Relaxed structures from a DFT study of HCOO adsorbed on Ru(0001) precovered with 1.3 chd per nm²

They can include metastable forms and reference structures, such as a clean host or a free molecule. Learned potentials proposed many of the starting structures, and made any amorphous part.

A slab (C13H17O2Ru100), relaxed in rev-vdW-DF2 with the first 50 atoms held:
132
Lattice="13.5531 0 0 -6.7765 11.7373 0 0 0 22.5" pbc="T T F"
Ru 0 1.565 6
Ru 2.711 1.565 6
Ru 5.421 1.565 6
Ru 8.132 1.565 6
Ru 10.842 1.565 6
Ru -1.355 3.912 6
Ru 1.355 3.912 6
Ru 4.066 3.912 6
Ru 6.777 3.912 6
Ru 9.487 3.912 6
Ru -2.711 6.26 6
Ru 0 6.26 6
Ru 2.711 6.26 6
Ru 5.421 6.26 6
Ru 8.132 6.26 6
Ru -4.066 8.607 6
Ru -1.355 8.607 6
Ru 1.355 8.607 6
Ru 4.066 8.607 6
Ru 6.776 8.607 6
Ru -5.421 10.955 6
Ru -2.711 10.955 6
Ru 0 10.955 6
Ru 2.711 10.955 6
Ru 5.421 10.955 6
Ru 1.355 0.782 8.138
Ru 4.066 0.782 8.138
Ru 6.777 0.782 8.138
Ru 9.487 0.782 8.138
Ru 12.198 0.782 8.138
Ru 0 3.13 8.138
Ru 2.711 3.13 8.138
Ru 5.421 3.13 8.138
Ru 8.132 3.13 8.138
Ru 10.843 3.13 8.138
Ru -1.355 5.477 8.138
Ru 1.355 5.477 8.138
Ru 4.066 5.477 8.138
Ru 6.777 5.477 8.138
Ru 9.487 5.477 8.138
Ru -2.711 7.825 8.138
Ru 0 7.825 8.138
Ru 2.711 7.825 8.138
Ru 5.421 7.825 8.138
Ru 8.132 7.825 8.138
Ru -4.066 10.172 8.138
Ru -1.355 10.172 8.138
Ru 1.355 10.172 8.138
Ru 4.066 10.172 8.138
Ru 6.777 10.172 8.138
Ru 0.004 1.57 10.258
Ru 2.708 1.558 10.28
Ru 5.419 1.561 10.253
Ru 8.129 1.554 10.264
Ru 10.847 1.563 10.277
Ru -1.346 3.918 10.27
Ru 1.355 3.919 10.256
Ru 4.057 3.921 10.296
Ru 6.788 3.908 10.28
Ru 9.473 3.913 10.289
Ru -2.71 6.267 10.277
Ru 0.007 6.26 10.27
Ru 2.713 6.263 10.279
Ru 5.421 6.262 10.297
Ru 8.128 6.261 10.264
Ru -4.066 8.604 10.279
Ru -1.357 8.609 10.273
Ru 1.352 8.613 10.284
Ru 4.07 8.61 10.281
Ru 6.776 8.608 10.291
Ru -5.429 10.95 10.269
Ru 5.421 10.947 10.252
Ru -2.708 10.958 10.257
Ru -0.003 10.962 10.271
Ru 2.716 10.956 10.279
Ru 4.078 0.748 12.312
Ru 9.515 0.771 12.345
Ru 2.691 3.127 12.331
Ru 5.405 3.118 12.322
Ru 10.86 3.194 12.306
Ru -1.352 5.507 12.331
Ru 1.329 5.499 12.329
Ru 6.827 5.485 12.317
Ru 9.506 5.503 12.334
Ru -2.712 7.828 12.345
Ru 0 7.826 12.34
Ru 8.157 7.831 12.336
Ru 2.667 7.856 12.323
Ru -4.04 10.145 12.324
Ru -1.366 10.146 12.329
Ru 1.352 10.145 12.328
Ru 4.04 10.187 12.332
Ru 6.792 10.152 12.33
Ru 1.386 0.769 12.39
Ru 12.209 0.804 12.365
Ru 8.171 3.145 12.444
Ru -0.047 3.154 12.374
Ru 4.06 5.491 12.376
Ru 5.424 7.825 12.382
Ru 6.749 0.752 12.467
H 5.139 3.34 14.186
C 12.641 1.249 14.443
C 8.503 1.847 14.356
C -0.617 2.713 14.442
H 2.437 2.962 14.35
C 0.255 0.392 14.478
C 7.443 0.852 14.524
H 9.544 1.487 14.506
O 4.177 5.66 14.498
O 5.277 7.649 14.498
C 1.588 0.915 14.565
C 6.079 1.278 14.561
C 8.227 3.24 14.615
H -1.52 3.298 14.701
H 6.881 11.062 14.706
H 2.347 0.185 14.868
H 5.359 0.535 14.919
C 5.751 2.715 14.932
H 9.083 3.856 14.911
H 0.946 11.6 14.894
H 11.766 0.88 15
C 1.819 2.329 15.07
C 4.711 6.667 15.057
H 6.723 4.614 15.326
C 0.529 3.086 15.388
C 6.958 3.539 15.383
H 0.711 4.172 15.382
H 4.991 2.695 15.736
H 2.476 2.298 15.96
H 4.677 6.685 16.164
H 0.219 2.812 16.419
H 7.149 3.315 16.453

A slab (C13H17O2Ru100), relaxed in rev-vdW-DF2 with the first 50 atoms held:
132
Lattice="13.5531 0 0 -6.7765 11.7373 0 0 0 22.5" pbc="T T F"
Ru 0 1.565 6
Ru 2.711 1.565 6
Ru 5.421 1.565 6
Ru 8.132 1.565 6
Ru 10.842 1.565 6
Ru -1.355 3.912 6
Ru 1.355 3.912 6
Ru 4.066 3.912 6
Ru 6.777 3.912 6
Ru 9.487 3.912 6
Ru -2.711 6.26 6
Ru 0 6.26 6
Ru 2.711 6.26 6
Ru 5.421 6.26 6
Ru 8.132 6.26 6
Ru -4.066 8.607 6
Ru -1.355 8.607 6
Ru 1.355 8.607 6
Ru 4.066 8.607 6
Ru 6.776 8.607 6
Ru -5.421 10.955 6
Ru -2.711 10.955 6
Ru 0 10.955 6
Ru 2.711 10.955 6
Ru 5.421 10.955 6
Ru 1.355 0.782 8.138
Ru 4.066 0.782 8.138
Ru 6.777 0.782 8.138
Ru 9.487 0.782 8.138
Ru 12.198 0.782 8.138
Ru 0 3.13 8.138
Ru 2.711 3.13 8.138
Ru 5.421 3.13 8.138
Ru 8.132 3.13 8.138
Ru 10.843 3.13 8.138
Ru -1.355 5.477 8.138
Ru 1.355 5.477 8.138
Ru 4.066 5.477 8.138
Ru 6.777 5.477 8.138
Ru 9.487 5.477 8.138
Ru -2.711 7.825 8.138
Ru 0 7.825 8.138
Ru 2.711 7.825 8.138
Ru 5.421 7.825 8.138
Ru 8.132 7.825 8.138
Ru -4.066 10.172 8.138
Ru -1.355 10.172 8.138
Ru 1.355 10.172 8.138
Ru 4.066 10.172 8.138
Ru 6.777 10.172 8.138
Ru 10.829 1.568 10.246
Ru 1.36 8.602 10.243
Ru -0.004 1.56 10.258
Ru 2.712 1.567 10.28
Ru 5.425 1.565 10.266
Ru 8.13 1.561 10.28
Ru -1.34 3.912 10.287
Ru 1.349 3.907 10.277
Ru 4.071 3.915 10.275
Ru 6.78 3.917 10.28
Ru 9.477 3.924 10.275
Ru -2.709 6.26 10.282
Ru -0.005 6.268 10.264
Ru 2.71 6.265 10.268
Ru 5.433 6.255 10.273
Ru 8.129 6.26 10.268
Ru -4.064 8.606 10.281
Ru -1.352 8.6 10.261
Ru 4.068 8.602 10.291
Ru 6.773 8.606 10.28
Ru -0.02 10.947 10.281
Ru -5.422 10.961 10.285
Ru -2.699 10.95 10.268
Ru 2.719 10.966 10.283
Ru 5.41 10.965 10.281
Ru 4.061 0.807 12.328
Ru 6.78 0.815 12.327
Ru 9.46 0.802 12.322
Ru 5.428 3.119 12.341
Ru 8.11 3.128 12.337
Ru 2.766 3.163 12.326
Ru 10.811 3.15 12.335
Ru -1.354 5.474 12.322
Ru 1.386 5.469 12.319
Ru 4.061 5.461 12.322
Ru 6.795 5.46 12.336
Ru 9.481 5.496 12.335
Ru 2.69 7.779 12.309
Ru 8.153 7.832 12.329
Ru -4.116 10.202 12.317
Ru 1.356 10.185 12.319
Ru 6.813 10.161 12.31
Ru 1.407 0.784 12.354
Ru 12.177 0.772 12.427
Ru 0.043 3.143 12.431
Ru -2.757 7.817 12.359
Ru 5.425 7.81 12.371
Ru 4.072 10.146 12.366
Ru -1.402 10.192 12.43
Ru 0.044 7.791 12.476
H 10.545 3.363 14.186
H 1.594 10.439 14.169
C 0.33 1.789 14.341
C -1.716 8.855 14.344
C 12.803 0.818 14.495
C 11.447 1.272 14.517
H 1.366 1.409 14.495
C -0.636 7.887 14.527
O 5.312 7.969 14.49
H -2.753 8.473 14.492
O 4.159 9.926 14.489
C 0.085 3.187 14.605
C 0.719 8.346 14.559
C -1.477 10.256 14.6
H 10.709 0.534 14.846
C 11.152 2.706 14.916
H 0.959 3.772 14.915
H -0.897 6.899 14.914
H 1.46 7.627 14.921
C 1.006 9.792 14.922
H -2.353 10.846 14.893
H 6.278 11.553 14.853
C 4.741 8.944 15.049
H -1.403 4.581 15.328
H -0.006 11.67 15.305
C -1.179 3.502 15.376
C -0.219 10.589 15.37
H 10.39 2.682 15.718
H 1.777 9.8 15.713
H 4.744 8.947 16.158
H -0.992 3.267 16.445
H -0.404 10.365 16.441

A slab (C13H17O2Ru100), relaxed in rev-vdW-DF2 with the first 50 atoms held:
132
Lattice="13.5531 0 0 -6.7765 11.7373 0 0 0 22.5" pbc="T T F"
Ru 0 1.565 6
Ru 2.711 1.565 6
Ru 5.421 1.565 6
Ru 8.132 1.565 6
Ru 10.842 1.565 6
Ru -1.355 3.912 6
Ru 1.355 3.912 6
Ru 4.066 3.912 6
Ru 6.777 3.912 6
Ru 9.487 3.912 6
Ru -2.711 6.26 6
Ru 0 6.26 6
Ru 2.711 6.26 6
Ru 5.421 6.26 6
Ru 8.132 6.26 6
Ru -4.066 8.607 6
Ru -1.355 8.607 6
Ru 1.355 8.607 6
Ru 4.066 8.607 6
Ru 6.776 8.607 6
Ru -5.421 10.955 6
Ru -2.711 10.955 6
Ru 0 10.955 6
Ru 2.711 10.955 6
Ru 5.421 10.955 6
Ru 1.355 0.782 8.138
Ru 4.066 0.782 8.138
Ru 6.777 0.782 8.138
Ru 9.487 0.782 8.138
Ru 12.198 0.782 8.138
Ru 0 3.13 8.138
Ru 2.711 3.13 8.138
Ru 5.421 3.13 8.138
Ru 8.132 3.13 8.138
Ru 10.843 3.13 8.138
Ru -1.355 5.477 8.138
Ru 1.355 5.477 8.138
Ru 4.066 5.477 8.138
Ru 6.777 5.477 8.138
Ru 9.487 5.477 8.138
Ru -2.711 7.825 8.138
Ru 0 7.825 8.138
Ru 2.711 7.825 8.138
Ru 5.421 7.825 8.138
Ru 8.132 7.825 8.138
Ru -4.066 10.172 8.138
Ru -1.355 10.172 8.138
Ru 1.355 10.172 8.138
Ru 4.066 10.172 8.138
Ru 6.777 10.172 8.138
Ru 0.005 1.554 10.259
Ru 2.714 1.56 10.254
Ru 5.419 1.56 10.255
Ru 8.127 1.553 10.258
Ru 10.843 1.566 10.276
Ru -1.343 3.915 10.274
Ru 1.342 3.906 10.278
Ru 4.063 3.924 10.293
Ru 6.788 3.908 10.279
Ru 9.476 3.913 10.273
Ru -2.708 6.268 10.279
Ru 0.005 6.261 10.266
Ru 2.71 6.26 10.283
Ru 5.42 6.265 10.295
Ru 8.125 6.263 10.26
Ru -4.066 8.605 10.277
Ru -1.358 8.61 10.273
Ru 1.352 8.613 10.284
Ru 4.071 8.611 10.279
Ru 6.777 8.615 10.286
Ru -5.424 10.962 10.276
Ru -2.709 10.957 10.258
Ru -0.001 10.963 10.271
Ru 2.712 10.951 10.278
Ru 5.421 10.954 10.272
Ru 4.068 0.746 12.307
Ru 9.532 0.775 12.346
Ru 12.163 0.783 12.348
Ru 2.709 3.128 12.323
Ru 5.423 3.124 12.316
Ru 10.843 3.201 12.292
Ru -1.363 5.502 12.329
Ru 1.33 5.511 12.325
Ru 6.828 5.486 12.315
Ru 9.503 5.5 12.329
Ru -2.713 7.83 12.345
Ru -0.001 7.825 12.34
Ru 8.154 7.828 12.332
Ru 2.664 7.853 12.323
Ru -4.051 10.149 12.326
Ru -1.367 10.147 12.328
Ru 1.348 10.139 12.327
Ru 4.056 10.19 12.335
Ru 6.791 10.156 12.327
Ru -0.048 3.143 12.434
Ru 8.178 3.14 12.431
Ru 4.068 5.493 12.371
Ru 5.425 7.826 12.383
Ru 1.397 0.754 12.473
Ru 6.739 0.755 12.477
H 5.264 3.335 14.223
H 2.894 3.386 14.198
C -0.394 1.797 14.335
C 8.547 1.764 14.322
H 9.587 1.375 14.447
C 0.684 0.828 14.524
C 7.474 0.794 14.522
H 12.123 1.407 14.472
O 4.187 5.643 14.5
O 5.283 7.635 14.5
C 2.034 1.29 14.569
C 6.124 1.253 14.584
C -0.164 3.198 14.602
C 8.32 3.164 14.599
H 5.388 0.527 14.944
H 2.773 0.569 14.931
C 2.312 2.737 14.946
H 9.204 3.749 14.878
H -1.044 3.785 14.886
H 0.965 11.532 14.876
H -6.353 11.57 14.894
C 5.847 2.696 14.972
C 4.724 6.651 15.059
H 1.297 4.609 15.339
C 1.082 3.529 15.389
C 7.084 3.485 15.405
H 6.873 4.567 15.369
H 3.059 2.741 15.759
H 5.111 2.697 15.795
H 4.698 6.664 16.167
H 7.294 3.239 16.467
H 0.887 3.292 16.456

A slab (C13H17O2Ru100), relaxed in rev-vdW-DF2 with the first 50 atoms held:
132
Lattice="13.5531 0 0 -6.7765 11.7373 0 0 0 22.5" pbc="T T F"
Ru 0 1.565 6
Ru 2.711 1.565 6
Ru 5.421 1.565 6
Ru 8.132 1.565 6
Ru 10.842 1.565 6
Ru -1.355 3.912 6
Ru 1.355 3.912 6
Ru 4.066 3.912 6
Ru 6.777 3.912 6
Ru 9.487 3.912 6
Ru -2.711 6.26 6
Ru 0 6.26 6
Ru 2.711 6.26 6
Ru 5.421 6.26 6
Ru 8.132 6.26 6
Ru -4.066 8.607 6
Ru -1.355 8.607 6
Ru 1.355 8.607 6
Ru 4.066 8.607 6
Ru 6.776 8.607 6
Ru -5.421 10.955 6
Ru -2.711 10.955 6
Ru 0 10.955 6
Ru 2.711 10.955 6
Ru 5.421 10.955 6
Ru 1.355 0.782 8.138
Ru 4.066 0.782 8.138
Ru 6.777 0.782 8.138
Ru 9.487 0.782 8.138
Ru 12.198 0.782 8.138
Ru 0 3.13 8.138
Ru 2.711 3.13 8.138
Ru 5.421 3.13 8.138
Ru 8.132 3.13 8.138
Ru 10.843 3.13 8.138
Ru -1.355 5.477 8.138
Ru 1.355 5.477 8.138
Ru 4.066 5.477 8.138
Ru 6.777 5.477 8.138
Ru 9.487 5.477 8.138
Ru -2.711 7.825 8.138
Ru 0 7.825 8.138
Ru 2.711 7.825 8.138
Ru 5.421 7.825 8.138
Ru 8.132 7.825 8.138
Ru -4.066 10.172 8.138
Ru -1.355 10.172 8.138
Ru 1.355 10.172 8.138
Ru 4.066 10.172 8.138
Ru 6.777 10.172 8.138
Ru 5.413 10.955 10.246
Ru 0.019 1.56 10.283
Ru 2.702 1.563 10.273
Ru 5.424 1.568 10.269
Ru 8.133 1.561 10.284
Ru 10.834 1.565 10.292
Ru -1.353 3.904 10.266
Ru 1.353 3.915 10.258
Ru 4.066 3.912 10.282
Ru 6.775 3.918 10.267
Ru 9.485 3.915 10.275
Ru -2.701 6.266 10.274
Ru -0.005 6.259 10.277
Ru 2.711 6.258 10.274
Ru 5.416 6.259 10.28
Ru 8.129 6.267 10.274
Ru -4.072 8.613 10.284
Ru -1.355 8.601 10.269
Ru 1.35 8.606 10.279
Ru 4.069 8.611 10.27
Ru 6.774 8.613 10.288
Ru -5.419 10.946 10.263
Ru -2.718 10.95 10.265
Ru 2.714 10.949 10.283
Ru -0.002 10.955 10.272
Ru 6.74 0.75 12.314
Ru 4.116 0.807 12.318
Ru 12.195 0.796 12.328
Ru 0.038 3.141 12.319
Ru 2.729 3.149 12.333
Ru 5.4 3.141 12.325
Ru 10.885 3.136 12.323
Ru 1.38 5.474 12.332
Ru 4.064 5.481 12.344
Ru 6.734 5.487 12.326
Ru 9.475 5.473 12.344
Ru 0.051 7.84 12.331
Ru 2.711 7.819 12.334
Ru 5.413 7.793 12.335
Ru 8.095 7.815 12.333
Ru 4.054 10.135 12.326
Ru -1.339 10.199 12.326
Ru 1.347 10.152 12.328
Ru 1.404 0.806 12.442
Ru 9.464 0.778 12.37
Ru 8.106 3.11 12.363
Ru -1.309 5.467 12.409
Ru -2.716 7.862 12.423
Ru 6.745 10.148 12.448
Ru -4.031 10.213 12.35
H -2.016 8.406 13.98
H 11.907 1.103 14.145
C -2.639 4.782 14.383
C -3.834 6.958 14.38
C -5.102 11.238 14.367
O 9.331 0.936 14.496
O 8.133 2.864 14.484
C 9.667 5.512 14.465
C 7.361 10.274 14.517
C 6.007 10.739 14.522
H -4.071 10.858 14.534
C 1.433 0.903 14.614
H 10.872 3.689 14.569
C -1.38 5.464 14.577
H 8.778 7.457 14.657
C -2.587 7.683 14.784
C 12.494 0.443 14.893
H 2.303 1.494 14.92
H -0.554 4.827 14.914
H 8.784 5.025 14.882
H 7.593 9.288 14.924
H 5.255 10.021 14.866
C 8.716 1.894 15.05
H -0.046 2.318 15.299
C -1.471 6.785 15.319
H -0.507 7.32 15.272
C 0.162 1.236 15.363
H -2.839 8.503 15.478
H 11.708 0.437 15.67
H 8.68 1.88 16.157
H 0.328 1.01 16.437
H -1.678 6.579 16.39

A slab (C12H16Ru100), relaxed in rev-vdW-DF2 with the first 50 atoms held:
128
Lattice="13.5531 0 0 -6.7765 11.7373 0 0 0 22.5" pbc="T T F"
Ru 0 1.565 6
Ru 2.711 1.565 6
Ru 5.421 1.565 6
Ru 8.132 1.565 6
Ru 10.842 1.565 6
Ru -1.355 3.912 6
Ru 1.355 3.912 6
Ru 4.066 3.912 6
Ru 6.777 3.912 6
Ru 9.487 3.912 6
Ru -2.711 6.26 6
Ru 0 6.26 6
Ru 2.711 6.26 6
Ru 5.421 6.26 6
Ru 8.132 6.26 6
Ru -4.066 8.607 6
Ru -1.355 8.607 6
Ru 1.355 8.607 6
Ru 4.066 8.607 6
Ru 6.776 8.607 6
Ru -5.421 10.955 6
Ru -2.711 10.955 6
Ru 0 10.955 6
Ru 2.711 10.955 6
Ru 5.421 10.955 6
Ru 1.355 0.782 8.138
Ru 4.066 0.782 8.138
Ru 6.777 0.782 8.138
Ru 9.487 0.782 8.138
Ru 12.198 0.782 8.138
Ru 0 3.13 8.138
Ru 2.711 3.13 8.138
Ru 5.421 3.13 8.138
Ru 8.132 3.13 8.138
Ru 10.843 3.13 8.138
Ru -1.355 5.477 8.138
Ru 1.355 5.477 8.138
Ru 4.066 5.477 8.138
Ru 6.777 5.477 8.138
Ru 9.487 5.477 8.138
Ru -2.711 7.825 8.138
Ru 0 7.825 8.138
Ru 2.711 7.825 8.138
Ru 5.421 7.825 8.138
Ru 8.132 7.825 8.138
Ru -4.066 10.172 8.138
Ru -1.355 10.172 8.138
Ru 1.355 10.172 8.138
Ru 4.066 10.172 8.138
Ru 6.777 10.172 8.138
Ru 10.833 1.566 10.249
Ru 1.358 8.602 10.248
Ru -0.005 1.557 10.258
Ru 2.71 1.568 10.282
Ru 5.425 1.565 10.268
Ru 8.128 1.561 10.281
Ru -1.341 3.91 10.288
Ru 1.349 3.909 10.279
Ru 4.071 3.915 10.273
Ru 6.779 3.917 10.276
Ru 9.476 3.923 10.277
Ru -2.71 6.261 10.283
Ru -0.001 6.269 10.267
Ru 2.71 6.264 10.273
Ru 5.429 6.258 10.268
Ru 8.128 6.26 10.274
Ru -4.065 8.608 10.279
Ru -1.35 8.6 10.264
Ru 4.064 8.604 10.28
Ru 6.775 8.609 10.278
Ru -2.701 10.95 10.272
Ru -0.018 10.948 10.281
Ru -5.423 10.96 10.28
Ru 2.719 10.964 10.27
Ru 5.413 10.963 10.275
Ru 4.06 0.807 12.329
Ru 6.78 0.812 12.33
Ru 9.465 0.788 12.321
Ru 5.427 3.121 12.342
Ru 8.11 3.128 12.336
Ru 10.81 3.147 12.335
Ru 2.769 3.165 12.325
Ru -1.355 5.472 12.322
Ru 1.39 5.473 12.322
Ru 4.071 5.481 12.334
Ru 6.781 5.479 12.342
Ru 9.482 5.497 12.336
Ru 2.738 7.81 12.327
Ru 5.422 7.829 12.339
Ru 8.131 7.829 12.337
Ru 4.076 10.142 12.324
Ru 6.767 10.13 12.33
Ru -4.123 10.202 12.321
Ru 1.384 10.18 12.331
Ru 1.405 0.783 12.354
Ru 0.042 3.144 12.43
Ru -2.756 7.818 12.359
Ru -1.404 10.191 12.433
Ru 12.159 0.753 12.454
Ru 0.046 7.791 12.475
H 10.56 3.307 14.207
H 1.617 10.389 14.194
C 0.363 1.796 14.337
C -1.728 8.863 14.344
C 12.851 0.81 14.509
H 1.405 1.431 14.49
C -0.659 7.882 14.525
H -2.77 8.493 14.491
C 11.491 1.243 14.558
C 0.101 3.193 14.603
C 0.699 8.322 14.57
C -1.473 10.26 14.604
H 10.764 0.503 14.908
C 11.178 2.676 14.947
H 0.97 3.789 14.906
H -0.933 6.893 14.899
H 1.432 7.592 14.925
C 1.004 9.761 14.943
H -2.342 10.86 14.897
H 6.351 11.55 14.863
H -1.4 4.568 15.336
H 0.015 11.656 15.309
C -1.159 3.493 15.387
C -0.213 10.579 15.378
H 1.76 9.748 15.75
H 10.425 2.654 15.756
H -0.409 10.364 16.448
H -0.956 3.265 16.453
